Q: What does GGA-PBE give for Nb2IrCo (P4/mmm)?
A: The theoretical band gap is 0.0 eV.

Q: What does r²SCAN give for LuRh3B2 (P6/mmm)?
A: The V/N is 13 Å3/atom.

Q: What does GGA-PBEsol give for GeSi2 (I-4m2) (+1% isotropic strain within the (001) plane)?
A: The perpendicular strain ε⊥ along the (001) normal is -0.796 %.

Q: What does GGA-PBEsol give for AgCd2GaS4 (Pmn21)?
A: The enthalpy of formation is -0.6 eV atom⁻¹.